Relaxed structures from a DFT study of Sb on N's site in AlN (P63mc)

They can include metastable forms and reference structures, such as a clean host or a free molecule. Learned potentials proposed many of the starting structures, and made any amorphous part.

A periodic cell (Al80N79Sb, charge +6), relaxed in HSE06:
160
Lattice="-12.4285 0 0 6.2142 -5.3817 9.9579 -1.5536 13.4542 0" pbc="T T T"
Al -12.432 1.768 0.007
Al -9.311 1.773 0.018
Al -7.752 9.861 0.049
Al -4.667 9.873 0.018
Al -3.12 12.564 0.009
Al -6.211 1.789 0.057
Al -3.092 1.804 0.06
Al -9.314 12.563 0.053
Al -6.204 12.561 0.063
Al -10.867 6.267 1.596
N -10.88 4.454 1.826
N -9.309 7.193 1.825
N -10.855 -0.885 1.878
N -7.766 -0.893 1.935
N -4.659 -0.894 1.944
N -1.572 -0.885 1.896
N -9.309 1.794 1.911
N -6.217 1.787 1.939
N -3.113 1.797 1.942
N -0.001 1.794 1.905
N -7.766 4.479 1.892
N -4.677 4.457 1.894
N -1.558 4.485 1.897
N -6.24 7.175 1.884
N -3.134 7.174 1.912
N -10.876 9.876 1.886
N -7.772 9.863 1.93
N -4.662 9.867 1.919
N -1.564 9.888 1.913
N 0.055 7.147 2.238
Al -0.001 3.582 2.45
Al -4.721 6.243 2.414
Al -1.624 6.249 2.397
Al -7.787 6.269 2.448
Al -3.118 8.976 2.449
Al -0.007 9.052 2.401
Al -1.553 11.73 2.423
Al -10.867 0.906 2.476
Al -7.762 0.899 2.522
Al -4.665 0.899 2.532
Al -1.56 0.904 2.491
Al -9.318 3.59 2.455
Al -6.227 3.57 2.511
Al -3.121 3.581 2.492
Al -9.326 8.97 2.456
Al -6.218 8.962 2.483
Al -10.873 11.678 2.492
Al -7.765 11.664 2.508
Al -4.662 11.665 2.504
N 0.007 -1.678 4.327
N -4.748 6.216 4.323
Sb 0.447 6.921 4.292
N -9.338 -1.806 4.39
N -6.211 -1.795 4.406
N -3.096 -1.808 4.404
N -7.753 0.891 4.44
N -1.569 0.918 4.393
N 1.561 0.927 4.381
N -9.319 3.591 4.369
N -6.236 3.562 4.438
N -3.102 3.61 4.401
N -0.012 3.623 4.367
N -7.795 6.271 4.364
N -1.538 6.335 4.428
N -6.209 8.95 4.387
N -3.044 8.932 4.405
N -0.043 8.933 4.429
N -9.361 8.965 4.371
N -4.667 0.902 4.456
Al -3.298 7.118 4.81
Al -1.607 10.074 4.817
Al -7.768 -0.913 4.976
Al -4.655 -0.907 4.988
Al -1.576 -0.86 4.964
Al 1.576 -0.852 4.973
Al -9.304 1.77 4.971
Al -6.215 1.78 5.032
Al -3.108 1.803 4.986
Al -0.015 1.764 4.963
Al -4.679 4.448 4.966
Al -7.779 4.482 4.983
Al -1.567 4.457 5.02
Al -6.227 7.167 4.963
Al -7.745 9.89 4.965
Al -4.673 9.865 4.981
Al 1.567 9.903 5.027
Al 1.561 4.155 5.1
Al -9.065 7.327 5.096
Al -1.378 7.98 5.905
N -2.97 7.212 6.764
N -1.517 9.73 6.766
N -6.216 -3.612 6.856
N -3.103 -3.609 6.866
N 3.13 -3.583 6.898
N -7.774 -0.914 6.87
N -4.651 -0.921 6.908
N -1.529 -0.933 6.854
N 1.556 -0.915 6.868
N -3.088 1.784 6.907
N 0.014 1.798 6.857
N 3.087 1.813 6.87
N -7.784 4.506 6.875
N -4.628 4.516 6.858
N -1.538 4.461 6.893
N 1.544 4.5 6.889
N -9.339 7.179 6.891
N -6.198 7.168 6.859
N -0.056 7.21 6.925
N -6.2 1.796 7.087
Al -6.228 -1.818 7.447
Al -3.083 -1.817 7.45
Al -4.591 0.847 7.438
Al -7.846 0.851 7.43
Al -1.516 0.868 7.442
Al -6.205 3.691 7.427
Al 0.017 -1.804 7.453
Al 3.111 -1.786 7.487
Al 1.545 0.886 7.468
Al -3.104 3.583 7.462
Al -0.007 3.554 7.511
Al 3.124 3.589 7.504
Al -7.753 6.28 7.502
Al -4.638 6.294 7.45
Al 1.538 6.287 7.495
Al -6.219 8.968 7.468
Al -3.162 9.003 7.537
Al 3.123 8.994 7.514
Al -1.536 6.153 7.615
Al 0.116 9.023 7.621
N -6.241 -1.827 9.34
N -3.073 -1.83 9.339
N 0.007 -1.839 9.335
N -1.516 0.869 9.331
Al -6.253 1.825 9.325
N -3.091 3.62 9.348
N -4.625 6.304 9.332
N -4.653 -4.478 9.359
N -1.534 -4.497 9.381
N 1.564 -4.478 9.442
N 4.651 -4.487 9.385
N 3.105 -1.805 9.376
N 1.554 0.88 9.368
N 4.623 0.88 9.361
N -6.211 3.647 9.355
N 0.002 3.585 9.386
N 3.107 3.592 9.389
N -7.767 6.295 9.379
N -1.549 6.273 9.44
N 1.539 6.282 9.368
N -4.647 0.885 9.523
Al -4.657 -1.051 9.865
Al -1.533 -0.922 9.942
Al 1.548 -0.924 9.949
Al 4.653 -0.922 9.944
Al 0.013 1.782 9.949
Al 3.08 1.794 9.946
Al -2.98 1.852 9.865
Al -4.637 4.516 9.938
Al -6.196 7.191 9.943
Al 4.646 4.511 9.954

A periodic cell (Al80N79Sb, charge +4), relaxed in HSE06:
160
Lattice="-12.4285 0 0 6.2142 -5.3817 9.9579 -1.5536 13.4542 0" pbc="T T T"
Al -12.439 1.769 0.008
Al -9.305 1.768 0.013
Al -3.103 1.802 0.048
Al -4.665 4.472 0.007
Al -1.568 4.475 0.008
Al -3.119 7.178 0.001
Al -7.751 9.876 0.041
Al -4.663 9.873 0.014
Al -1.567 9.88 0.005
Al -12.427 12.565 0.002
Al -6.207 12.57 0.046
Al -3.118 12.559 0.02
Al -6.216 1.794 0.052
Al -9.329 12.569 0.058
Al -10.837 6.282 1.475
N -10.887 4.473 1.814
N -9.273 7.217 1.755
N -10.871 -0.898 1.896
N -7.778 -0.888 1.947
N -4.653 -0.883 1.938
N -1.555 -0.901 1.912
N -9.322 1.802 1.916
N -6.225 1.795 1.944
N -3.112 1.795 1.939
N -0.006 1.796 1.902
N -7.779 4.491 1.898
N -4.68 4.472 1.911
N -1.567 4.493 1.908
N -6.223 7.186 1.88
N -3.11 7.174 1.897
N -1.541 9.849 1.917
N -10.879 9.858 1.904
N -7.757 9.879 1.918
N -4.653 9.869 1.912
N 0.098 7.102 2.208
Al -7.776 6.289 2.442
Al -4.695 6.267 2.448
Al -10.88 0.899 2.482
Al -7.774 0.907 2.526
Al -4.668 0.906 2.529
Al -1.559 0.895 2.496
Al -9.337 3.603 2.466
Al -6.235 3.584 2.513
Al -3.125 3.584 2.504
Al -0.02 3.587 2.469
Al -1.617 6.249 2.528
Al -9.302 8.989 2.472
Al -6.209 8.973 2.487
Al -3.114 8.963 2.475
Al 0.005 8.994 2.455
Al -10.883 11.665 2.502
Al -7.761 11.677 2.505
Al -4.661 11.663 2.504
Al -1.55 11.677 2.465
Sb 1.068 6.793 4.07
N -4.784 6.244 4.344
N -9.345 -1.812 4.398
N -3.105 -1.8 4.407
N 0.012 -1.774 4.366
N -6.195 -1.741 4.405
N -7.78 0.911 4.444
N -1.578 0.882 4.398
N 1.541 0.901 4.384
N -0.081 3.549 4.373
N -9.387 3.627 4.376
N -6.27 3.579 4.437
N -3.139 3.586 4.408
N -7.788 6.303 4.353
N -1.781 6.279 4.418
N 0.04 8.801 4.442
N -3.091 8.947 4.399
N -6.203 8.973 4.392
N -9.247 9.109 4.38
N -4.678 0.918 4.457
Al -3.342 7.148 4.938
Al -7.778 -0.904 4.97
Al -4.647 -0.883 4.99
Al -1.563 -0.895 4.97
Al 1.56 -0.881 4.986
Al -9.345 1.797 4.968
Al -6.232 1.797 5.025
Al -3.109 1.801 4.984
Al -0.033 1.753 4.967
Al -7.821 4.515 4.971
Al -4.699 4.472 4.96
Al -1.606 4.488 5.004
Al -6.243 7.186 4.972
Al -9.067 7.408 5.037
Al -4.666 9.871 4.985
Al 1.599 9.886 5.032
Al -7.703 9.95 4.984
Al -1.633 9.972 4.972
Al 1.449 4.25 5.075
Al -0.945 7.523 5.483
N 0.029 -3.637 6.843
N -3.049 7.183 6.839
N -6.207 -3.594 6.879
N -3.09 -3.613 6.875
N 3.107 -3.593 6.907
N -7.783 -0.918 6.865
N -4.648 -0.917 6.913
N -1.533 -0.923 6.862
N 1.554 -0.901 6.882
N -3.088 1.794 6.909
N 0.008 1.802 6.863
N 3.08 1.817 6.864
N -7.804 4.515 6.866
N -4.656 4.518 6.856
N -1.553 4.488 6.896
N 1.528 4.496 6.898
N -9.342 7.198 6.867
N -6.22 7.177 6.874
N -0.069 7.188 7.023
N -6.209 1.797 7.078
Al -3.074 -1.827 7.448
Al -7.86 0.85 7.417
Al -4.59 0.855 7.424
Al -1.514 0.871 7.433
Al -3.114 3.609 7.441
Al -6.225 3.699 7.415
Al -6.234 -1.808 7.452
Al 0.015 -1.802 7.476
Al 3.098 -1.795 7.49
Al 1.542 0.895 7.471
Al -0.026 3.573 7.502
Al 3.1 3.596 7.489
Al -7.777 6.293 7.491
Al -4.658 6.298 7.474
Al 1.534 6.29 7.492
Al -6.209 8.972 7.478
Al -3.103 8.967 7.496
Al 3.112 8.995 7.509
Al -1.595 6.207 7.625
Al 0.031 9.009 7.582
N -6.251 -1.821 9.344
N -3.071 -1.83 9.341
N -1.499 0.871 9.319
N 4.624 0.876 9.337
Al -6.259 1.824 9.298
N -6.214 3.641 9.341
N -3.096 3.644 9.329
N -4.657 -4.48 9.374
N -1.536 -4.495 9.381
N 1.556 -4.469 9.435
N 4.649 -4.49 9.389
N 0.006 -1.816 9.365
N 3.104 -1.799 9.384
N 1.563 0.888 9.369
N -0.002 3.59 9.383
N 3.108 3.591 9.378
N -7.775 6.286 9.379
N -4.65 6.296 9.366
N 1.548 6.283 9.377
N -4.635 0.887 9.479
N -1.564 6.284 9.461
Al -4.66 -1.065 9.847
Al -2.947 1.88 9.817
Al -1.535 -0.912 9.949
Al 0.027 1.791 9.95
Al -4.648 4.508 9.953

A periodic cell (Al80N79Sb, charge +3, net moment 1 μB), relaxed in HSE06:
160
Lattice="-12.4285 0 0 6.2142 -5.3817 9.9579 -1.5536 13.4542 0" pbc="T T T"
Al -12.446 1.758 0.001
Al -9.308 1.756 0.004
Al -6.222 1.801 0.041
Al -3.111 1.804 0.042
Al -4.66 4.483 0.018
Al -1.562 4.473 0.005
Al -6.181 7.175 -0.001
Al -3.105 7.18 0.011
Al -10.874 9.886 0.007
Al -7.75 9.889 0.017
Al -4.66 9.869 0.01
Al -1.562 9.873 0.015
Al -3.124 12.55 0.011
Al -12.436 12.558 0.008
Al -9.328 12.562 0.035
Al -6.213 12.57 0.025
Al -10.856 6.232 1.422
N -10.879 4.401 1.722
N -9.295 7.194 1.773
N -10.88 -0.906 1.9
N -7.772 -0.897 1.93
N -4.656 -0.885 1.924
N -1.563 -0.909 1.903
N -9.32 1.777 1.902
N -6.22 1.801 1.94
N -3.111 1.802 1.936
N -0.01 1.774 1.891
N -7.778 4.489 1.901
N -4.665 4.486 1.921
N -1.546 4.497 1.908
N -6.21 7.177 1.892
N -3.071 7.173 1.908
N -1.536 9.842 1.906
N -10.882 9.857 1.904
N -7.762 9.87 1.904
N -4.653 9.862 1.907
N 0.159 7.088 2.261
Al -9.33 3.574 2.446
Al -10.882 0.885 2.48
Al -7.766 0.896 2.511
Al -4.666 0.906 2.519
Al -1.565 0.884 2.49
Al -6.222 3.591 2.511
Al -3.109 3.592 2.504
Al -0.007 3.561 2.455
Al -7.77 6.285 2.456
Al -4.658 6.282 2.475
Al -1.561 6.258 2.541
Al -9.318 8.988 2.471
Al -6.21 8.971 2.485
Al -3.102 8.971 2.497
Al -10.883 11.665 2.497
Al -7.762 11.67 2.493
Al -4.665 11.657 2.499
Al -1.559 11.664 2.482
Al 0.012 9.003 2.551
Sb 1.33 6.397 3.971
N -9.335 -1.778 4.392
N -3.122 -1.799 4.402
N -6.196 -1.75 4.395
N -0.027 -1.734 4.378
N -7.75 0.896 4.431
N -1.598 0.879 4.391
N 1.544 0.893 4.383
N -9.323 3.537 4.357
N -0.081 3.482 4.364
N -6.24 3.595 4.435
N -3.117 3.607 4.407
N -7.778 6.31 4.369
N -4.693 6.282 4.371
N -1.633 6.302 4.445
N -6.221 8.972 4.387
N -3.112 8.977 4.404
N -9.284 9.103 4.374
N -0.08 9.113 4.442
N -4.672 0.922 4.452
Al -7.774 -0.908 4.962
Al -4.653 -0.884 4.982
Al -1.582 -0.89 4.972
Al 1.544 -0.891 4.982
Al -9.319 1.75 4.96
Al -0.043 1.716 4.968
Al -6.223 1.806 5.013
Al -3.105 1.815 4.978
Al 1.498 4.122 5.039
Al -7.811 4.503 4.964
Al -4.671 4.5 4.964
Al -1.563 4.481 5.004
Al -6.203 7.186 4.975
Al -3.211 7.191 5.001
Al -7.725 9.941 4.971
Al -4.675 9.866 4.978
Al 1.543 9.91 5.015
Al -1.631 9.99 5.005
Al -9.064 7.433 5.085
Al -0.482 7.517 5.259
N -6.223 -3.601 6.866
N -3.111 -3.611 6.87
N -0.013 -3.577 6.899
N 3.096 -3.582 6.907
N -7.787 -0.917 6.857
N -4.656 -0.916 6.908
N -1.549 -0.9 6.866
N 1.547 -0.893 6.886
N -3.088 1.808 6.905
N 0.007 1.8 6.866
N 3.084 1.808 6.859
N -7.804 4.511 6.859
N -4.655 4.519 6.858
N -1.546 4.501 6.891
N 1.537 4.485 6.866
N -9.333 7.201 6.896
N -6.232 7.173 6.874
N -3.115 7.184 6.892
N -0.057 7.224 6.998
N -6.209 1.797 7.07
Al -6.246 -1.816 7.433
Al -3.074 -1.83 7.432
Al -7.858 0.845 7.413
Al -4.588 0.857 7.408
Al -1.52 0.883 7.44
Al -3.109 3.626 7.442
Al -6.222 3.702 7.407
Al -0.001 -1.782 7.49
Al 3.09 -1.792 7.487
Al 1.544 0.896 7.474
Al -0.021 3.581 7.492
Al 3.104 3.592 7.483
Al -7.778 6.289 7.496
Al -4.671 6.302 7.487
Al -1.597 6.268 7.547
Al 1.529 6.292 7.471
Al -6.221 8.968 7.469
Al -3.113 8.974 7.495
Al 3.091 9.001 7.513
Al -0.008 9.035 7.565
N -6.265 -1.838 9.318
N -3.056 -1.843 9.319
N -1.502 0.88 9.33
N 4.632 0.874 9.331
Al -6.256 1.826 9.273
N -6.214 3.638 9.327
N -3.1 3.642 9.333
N -4.665 -4.487 9.367
N -1.541 -4.495 9.387
N 1.55 -4.463 9.429
N 4.639 -4.493 9.39
N 0.008 -1.795 9.384
N 3.104 -1.792 9.386
N 1.572 0.896 9.375
N 0.001 3.587 9.377
N 3.111 3.586 9.371
N -7.778 6.278 9.38
N -4.665 6.287 9.379
N -1.561 6.289 9.416
N 1.542 6.274 9.362
N -4.633 0.879 9.452
Al -4.658 -1.101 9.795
Al -2.953 1.883 9.82
Al -1.539 -0.908 9.952

A periodic cell (Al80N79Sb, charge +2, net moment 2 μB), relaxed in HSE06:
160
Lattice="-12.4285 0 0 6.2142 -5.3817 9.9579 -1.5536 13.4542 0" pbc="T T T"
Al -12.434 1.769 0.009
Al -6.218 1.795 0.021
Al -3.111 1.805 0.031
Al -4.662 4.478 0.007
Al -6.198 7.167 0.004
Al -3.124 7.168 0.003
Al -7.758 9.883 0.015
Al -4.662 9.866 0.003
Al -1.562 9.882 0.012
Al -12.424 12.559 0.011
Al -9.32 12.557 0.016
Al -6.208 12.564 0.009
Al -3.118 12.555 0.006
Al -10.874 6.254 1.592
N -10.874 4.395 1.76
N -9.276 7.204 1.793
N -0.044 7.205 1.793
N -10.872 -0.906 1.902
N -7.765 -0.906 1.909
N -4.653 -0.888 1.905
N -1.565 -0.901 1.9
N -9.314 1.769 1.892
N -6.216 1.795 1.916
N -3.108 1.803 1.92
N -0.003 1.771 1.901
N -7.778 4.485 1.903
N -4.661 4.48 1.908
N -1.542 4.487 1.904
N -6.212 7.172 1.898
N -3.109 7.174 1.899
N -10.874 9.857 1.897
N -7.76 9.874 1.905
N -4.662 9.868 1.902
N -1.559 9.872 1.9
Al -10.872 0.883 2.485
Al -7.759 0.886 2.493
Al -4.659 0.903 2.502
Al -1.566 0.888 2.49
Al -9.32 3.557 2.464
Al -6.217 3.585 2.499
Al -3.105 3.591 2.502
Al 0 3.56 2.469
Al -7.764 6.28 2.466
Al -4.661 6.272 2.474
Al -1.557 6.282 2.466
Al -9.313 8.985 2.476
Al -6.21 8.969 2.481
Al -3.11 8.972 2.482
Al -0.007 8.986 2.477
Al -10.874 11.659 2.492
Al -7.755 11.672 2.488
Al -4.666 11.66 2.496
Al -1.56 11.671 2.48
Sb 1.552 6.266 4.149
N -9.32 -1.787 4.389
N -3.12 -1.799 4.401
N -6.181 -1.748 4.391
N -0.021 -1.746 4.377
N -7.734 0.867 4.394
N -4.655 0.915 4.41
N -1.596 0.874 4.392
N 1.555 0.883 4.39
N -9.275 3.476 4.375
N -0.051 3.475 4.377
N -6.221 3.59 4.404
N -3.101 3.598 4.405
N -7.735 6.295 4.384
N -4.66 6.267 4.372
N -1.587 6.298 4.384
N -6.21 8.965 4.388
N -3.109 8.973 4.39
N -9.26 9.091 4.382
N -0.061 9.09 4.384
Al -7.758 -0.912 4.97
Al -4.645 -0.867 4.994
Al -1.577 -0.898 4.974
Al 1.552 -0.905 4.979
Al -9.282 1.704 4.974
Al -0.041 1.702 4.972
Al -6.209 1.794 4.99
Al -3.112 1.805 4.991
Al -7.781 4.475 4.981
Al -4.662 4.482 4.971
Al -1.54 4.479 4.984
Al -6.158 7.177 4.976
Al -3.164 7.182 4.976
Al -4.663 9.866 4.976
Al 1.554 9.891 4.991
Al -7.707 9.952 4.971
Al -1.61 9.961 4.979
Al 1.551 4.028 5.109
Al -8.955 7.46 5.154
Al -0.371 7.463 5.159
N -6.21 -3.596 6.868
N -3.106 -3.604 6.869
N -0.002 -3.584 6.879
N 3.107 -3.588 6.89
N -7.773 -0.908 6.866
N -4.656 -0.89 6.92
N -1.549 -0.906 6.867
N 1.551 -0.903 6.879
N -6.21 1.792 6.917
N -3.11 1.795 6.918
N 0.003 1.785 6.87
N 3.104 1.785 6.871
N 1.553 4.435 6.927
N -7.782 4.491 6.876
N -4.66 4.498 6.866
N -1.538 4.493 6.878
N -9.29 7.205 6.945
N -6.215 7.172 6.873
N -3.103 7.173 6.872
N -0.032 7.209 6.947
Al -6.231 -1.804 7.445
Al -3.085 -1.816 7.441
Al -7.782 0.877 7.446
Al -1.539 0.878 7.448
Al -6.214 3.611 7.44
Al -3.106 3.614 7.442
Al 0.001 -1.79 7.478
Al 3.102 -1.789 7.474
Al -4.659 0.899 7.488
Al 1.553 0.886 7.47
Al -0.024 3.563 7.507
Al 3.131 3.564 7.507
Al -7.744 6.265 7.513
Al -4.659 6.283 7.475
Al -1.577 6.266 7.516
Al 1.552 6.273 7.46
Al -6.211 8.967 7.471
Al -3.105 8.967 7.474
Al 0 9.017 7.531
Al 3.103 9.012 7.525
N -6.25 -1.83 9.331
N -3.069 -1.833 9.329
N -1.52 0.878 9.338
N 4.627 0.879 9.338
N -6.221 3.631 9.334
N -3.099 3.631 9.335
N -4.662 -4.488 9.366
N -1.541 -4.497 9.369
N 1.556 -4.472 9.402
N 4.648 -4.482 9.397
N 0.003 -1.799 9.375
N 3.103 -1.795 9.373
N 1.553 0.889 9.368
N -0.007 3.579 9.388
N 3.114 3.581 9.388
N -7.767 6.285 9.389
N -4.658 6.286 9.369
N -1.552 6.283 9.392
N 1.55 6.273 9.354
N -4.66 0.892 9.503
Al -4.658 -1.045 9.829
Al -6.322 1.859 9.841
Al -2.997 1.86 9.841
Al -3.094 -3.618 9.954
Al -1.545 -0.91 9.953
Al 4.652 -0.908 9.954
Al -4.66 4.499 9.951

A periodic cell (Al80N79Sb, charge +1, net moment 1 μB), relaxed in HSE06:
160
Lattice="-12.4285 0 0 6.2142 -5.3817 9.9579 -1.5536 13.4542 0" pbc="T T T"
Al -12.434 1.776 0.008
Al -9.311 1.772 0.002
Al -6.217 1.798 0.018
Al -3.11 1.805 0.022
Al -7.762 4.479 0.001
Al -4.661 4.482 0.007
Al -1.561 4.479 0
Al -6.199 7.17 0.001
Al -3.122 7.171 0.001
Al -7.761 9.883 0.012
Al -1.56 9.882 0.01
Al -12.425 12.56 0.011
Al -9.322 12.558 0.016
Al -10.87 6.277 1.665
N -10.874 4.408 1.776
N -9.256 7.216 1.776
N -0.058 7.214 1.781
N -10.872 -0.905 1.904
N -7.767 -0.905 1.911
N -4.654 -0.885 1.898
N -1.564 -0.898 1.893
N -9.316 1.775 1.896
N -6.217 1.797 1.914
N -3.108 1.805 1.914
N -0.002 1.776 1.9
N -7.777 4.489 1.906
N -4.661 4.483 1.908
N -1.544 4.491 1.906
N -6.207 7.178 1.89
N -3.114 7.18 1.891
N -10.875 9.854 1.9
N -7.758 9.877 1.902
N -4.662 9.874 1.893
N -1.561 9.875 1.898
Al -10.873 0.886 2.487
Al -7.761 0.887 2.494
Al -4.659 0.905 2.497
Al -1.565 0.891 2.487
Al -9.321 3.568 2.48
Al -6.217 3.589 2.501
Al -3.104 3.593 2.503
Al 0.001 3.57 2.481
Al -7.758 6.288 2.481
Al -4.66 6.279 2.48
Al -1.562 6.289 2.483
Al -9.309 8.98 2.483
Al -6.208 8.971 2.48
Al -3.112 8.974 2.481
Al -0.012 8.979 2.486
Al -10.875 11.653 2.494
Al -7.755 11.672 2.488
Al -4.666 11.663 2.489
Al -1.562 11.67 2.48
Sb 1.55 6.273 4.221
N -9.321 -1.799 4.391
N -6.178 -1.752 4.39
N -3.121 -1.792 4.396
N -0.025 -1.749 4.378
N -7.733 0.857 4.394
N -4.656 0.914 4.404
N -1.597 0.87 4.389
N 1.555 0.874 4.391
N -9.266 3.46 4.382
N -0.057 3.462 4.382
N -6.217 3.583 4.403
N -3.105 3.592 4.404
N -7.65 6.292 4.384
N -4.661 6.271 4.373
N -1.672 6.297 4.384
N -6.202 8.974 4.388
N -3.12 8.983 4.39
N -9.246 9.085 4.385
N -0.077 9.085 4.389
Al -7.758 -0.922 4.969
Al -4.647 -0.866 4.993
Al -1.578 -0.899 4.973
Al 1.552 -0.914 4.977
Al -9.281 1.7 4.975
Al -0.041 1.701 4.972
Al -6.209 1.792 4.987
Al -3.113 1.804 4.988
Al -7.777 4.487 4.974
Al -4.662 4.488 4.967
Al -1.544 4.493 4.975
Al -6.143 7.183 4.983
Al -3.18 7.188 4.983
Al -7.708 9.943 4.975
Al -4.664 9.875 4.977
Al 1.553 9.864 4.985
Al -1.61 9.95 4.982
Al 1.553 4.047 5.098
Al -8.96 7.395 5.1
Al -0.362 7.396 5.109
N -6.204 -3.587 6.874
N -3.107 -3.594 6.874
N -0.011 -3.576 6.884
N 3.106 -3.592 6.887
N -7.772 -0.911 6.866
N -4.656 -0.885 6.917
N -1.552 -0.903 6.867
N 1.551 -0.905 6.879
N -6.21 1.791 6.912
N -3.111 1.796 6.913
N 0.001 1.781 6.87
N 3.106 1.78 6.872
N 1.553 4.426 6.933
N -7.78 4.492 6.874
N -4.661 4.5 6.864
N -1.541 4.496 6.875
N -9.276 7.206 6.936
N -6.206 7.179 6.884
N -3.115 7.181 6.884
N -0.05 7.212 6.945
Al -6.227 -1.8 7.45
Al -3.089 -1.808 7.448
Al -7.781 0.875 7.446
Al -1.541 0.88 7.448
Al -6.215 3.612 7.437
Al -3.106 3.616 7.437
Al 1.55 6.28 7.434
Al -0.002 -1.788 7.479
Al 3.103 -1.796 7.47
Al -4.659 0.903 7.494
Al 1.553 0.886 7.468
Al -0.025 3.566 7.5
Al 3.131 3.565 7.5
Al -7.743 6.272 7.505
Al -4.66 6.284 7.482
Al -1.58 6.274 7.509
Al -6.21 8.971 7.475
Al -3.108 8.972 7.478
Al -0.007 9.008 7.513
Al 3.109 9.002 7.507
N -6.245 -1.82 9.336
N -3.074 -1.823 9.335
N -1.52 0.88 9.333
N 4.628 0.88 9.333
N -6.22 3.63 9.328
N -3.1 3.633 9.328
N 1.55 6.278 9.342
N -4.661 -4.484 9.371
N -1.545 -4.492 9.375
N 1.554 -4.467 9.395
N 4.651 -4.478 9.389
N 0.001 -1.794 9.377
N 3.104 -1.792 9.372
N 1.553 0.891 9.365
N -0.01 3.582 9.383
N 3.115 3.583 9.383
N -7.765 6.285 9.387
N -4.66 6.285 9.376
N -1.556 6.284 9.391
N -4.659 0.898 9.498
Al -4.659 -1.021 9.848
Al -6.318 1.857 9.849
Al -3.001 1.86 9.847
Al 1.552 4.488 9.95
Al -4.661 4.494 9.954
Al 0.005 7.184 9.955
Al 3.097 7.176 9.952

A periodic cell (Al80N79Sb), relaxed in HSE06:
160
Lattice="-12.4285 0 0 6.2142 -5.3817 9.9579 -1.5536 13.4542 0" pbc="T T T"
Al -12.427 1.789 0.011
Al -9.315 1.783 0
Al -6.221 1.8 0.02
Al -3.108 1.81 0.026
Al -4.661 4.483 0.006
Al -6.21 7.163 0.005
Al -3.112 7.163 0.005
Al -7.773 9.868 0.018
Al -1.547 9.868 0.017
Al -12.422 12.558 0.016
Al -9.325 12.556 0.019
N -10.873 4.389 1.736
N -9.241 7.223 1.736
N -0.079 7.223 1.735
N -10.869 -0.906 1.907
N -7.77 -0.906 1.912
N -4.655 -0.887 1.891
N -1.562 -0.899 1.887
N -9.316 1.776 1.895
N -6.22 1.798 1.914
N -3.106 1.807 1.916
N 0.001 1.778 1.902
N -7.782 4.49 1.905
N -4.661 4.481 1.907
N -1.538 4.492 1.904
Al -10.875 6.278 1.861
N -6.207 7.171 1.894
N -3.114 7.173 1.894
N -10.875 9.846 1.901
N -7.762 9.873 1.906
N -4.661 9.87 1.887
N -1.557 9.871 1.904
Al -10.871 0.887 2.488
Al -7.766 0.887 2.492
Al -4.66 0.904 2.488
Al -1.56 0.891 2.479
Al -9.338 3.578 2.479
Al -6.224 3.593 2.499
Al -3.098 3.599 2.5
Al 0.019 3.581 2.481
Al -7.776 6.295 2.481
Al -4.661 6.278 2.481
Al -1.545 6.296 2.481
Al -9.311 8.956 2.485
Al -6.21 8.967 2.475
Al -3.111 8.97 2.477
Al -0.01 8.956 2.487
Al -10.875 11.642 2.495
Al -7.756 11.666 2.481
Al -4.665 11.66 2.478
Al -1.561 11.665 2.476
Sb 1.552 6.271 4.265
N -9.321 -1.81 4.392
N -6.179 -1.757 4.382
N -3.119 -1.794 4.385
N -0.024 -1.754 4.376
N -7.738 0.854 4.389
N -4.656 0.914 4.392
N -1.592 0.869 4.38
N 1.556 0.867 4.391
N -9.274 3.46 4.385
N -0.047 3.463 4.387
N -6.221 3.588 4.398
N -3.1 3.597 4.399
N -7.655 6.296 4.389
N -4.66 6.273 4.374
N -1.666 6.301 4.389
N -6.199 8.973 4.385
N -3.121 8.982 4.388
N -9.244 9.073 4.392
N -0.078 9.074 4.396
Al -7.759 -0.927 4.963
Al -4.647 -0.869 4.978
Al -1.576 -0.9 4.964
Al 1.553 -0.92 4.976
Al -9.285 1.704 4.974
Al -0.036 1.705 4.97
Al -6.213 1.793 4.975
Al -3.109 1.806 4.973
Al -7.789 4.492 4.973
Al -4.662 4.489 4.962
Al -1.531 4.498 4.974
Al -6.148 7.182 4.982
Al -3.174 7.186 4.982
Al 1.554 9.847 4.988
Al -7.711 9.934 4.971
Al -4.664 9.874 4.972
Al -1.606 9.942 4.981
Al 1.554 4.076 5.136
Al -8.985 7.376 5.139
Al -0.337 7.378 5.141
N -6.199 -3.584 6.872
N -3.107 -3.596 6.869
N -0.014 -3.573 6.887
N 3.107 -3.596 6.894
N -7.771 -0.915 6.857
N -4.655 -0.889 6.891
N -1.553 -0.906 6.857
N 1.551 -0.908 6.879
N -6.214 1.791 6.888
N -3.107 1.797 6.888
N -0.001 1.773 6.869
N 3.108 1.772 6.872
N -7.782 4.491 6.876
N -4.661 4.499 6.856
N -1.538 4.495 6.877
N -6.202 7.178 6.887
N -3.118 7.18 6.887
N 1.554 4.392 6.984
N -9.248 7.22 6.987
N -0.073 7.224 6.99
Al -6.222 -1.798 7.443
Al -3.092 -1.807 7.44
Al -7.776 0.872 7.439
Al -1.546 0.878 7.441
Al -6.215 3.608 7.43
Al -3.106 3.611 7.431
Al 1.553 6.276 7.392
Al -0.006 -1.786 7.478
Al 3.106 -1.797 7.469
Al -4.658 0.903 7.471
Al 1.553 0.885 7.469
Al -0.028 3.555 7.513
Al 3.135 3.554 7.514
Al -7.735 6.269 7.52
Al -4.66 6.28 7.481
Al -1.586 6.271 7.523
Al -6.21 8.969 7.474
Al -3.109 8.971 7.478
Al -0.011 9.011 7.526
Al 3.117 9.007 7.521
N -6.242 -1.816 9.324
N -3.076 -1.82 9.322
N -1.526 0.876 9.321
N 4.632 0.876 9.32
N -6.215 3.624 9.315
N -3.105 3.626 9.316
N 1.551 6.276 9.332
N -4.66 -4.486 9.371
N -1.548 -4.492 9.376
N 1.553 -4.461 9.407
N 4.655 -4.469 9.403
N -0.001 -1.792 9.377
N 3.105 -1.789 9.372
N -4.659 0.897 9.417
N 1.553 0.892 9.366
N -0.018 3.574 9.395
N 3.125 3.575 9.395
N -7.756 6.275 9.401
N -4.66 6.28 9.378
N -1.564 6.276 9.403
Al -4.658 -0.984 9.842
Al -6.288 1.838 9.839
Al -3.033 1.839 9.841
Al 1.553 4.486 9.937
Al 0.007 7.178 9.942
Al 3.098 7.172 9.94
Al -1.556 -0.899 9.956
Al 4.662 -0.899 9.954
Al -4.661 4.483 9.951
